Simulation summary

Calculations on MnFe3Al4 [P4/mmm] with PBEsol yield a ΔEf of -0.30 eV/atom.

With r2SCAN, we obtain for Sc3CoSi3 [C2/m] a compression modulus of 117 GPa.

With PBEsol, with the gap widened to HSE06's, we obtain for ordered Ga0.75Al0.25P [I-42m] an electronic part of the relative permittivity after widening the bandgap to that of HSE06 of 8.7 and a static permittivity εs (HSE06-corrected band gap) of 10.8.

Calculations on Sr2MgSb2 [Cmc2_1] with HSEsol yield a calculated direct gap Eg^dir of 1.56 eV, a calculated SOC-corrected band gap of 1.12 eV, a D_calc of 4.44 g/cc and an E_hull (compound itself excluded from the hull) of -33 meV per atom.

With r2SCAN, we obtain for the (201) surface of Ho5CuS4 [C2/m] a specific surface energy of 1.00 J/m².

Calculations on Y2TiN3 [Immm] with r2SCAN yield a D_calc of 5.81 g/cc, an E_hull (compound itself excluded from the hull) of 156 meV per atom, an atomization energy per atom of 6.35 eV/atom and an electronic DOS g(EF) of 0.26 per eV per atom.

With Ziman's formula (on r²SCAN's electron-phonon coupling, with PBEsol's spin-orbit correction), we obtain for HfCuSi2 [P4/nmm] a temperature coefficient of the phonon-limited resistivity at 300 K (r2SCAN, with any spin-orbit correction) of 0.394 % per K.

With r2SCAN, we obtain for ScAsO3 [R3m] a V/N of 14.5 Å^3/atom.